## platinum silicide (PtSi) (space group Pnma, no. 62), single Pt self-diffusion hop by the vacancy mechanism, d = 2.87 Å, Δ(x, y, z) = (-0.5, 0, 0.12) in fractional coordinates
r²SCAN results
remark: not checked against measurements; the crystal distorts easily, so it may depend on the cell
energy barrier: 2.26 eV

## Cu2Al3 (space group P-3m1), jump of one host Cu atom into a neighboring Cu vacancy, 4.1 Å jump with fractional vector 1, 1, 0
PBEsol results
remark: not checked against measurements; the jump passes through an intermediate minimum
energy barrier: 1.81 eV